Simulation summary

Ta$_{2}$AuZn in P4/mmm / HSE06 / calculated band gap: 0.00 eV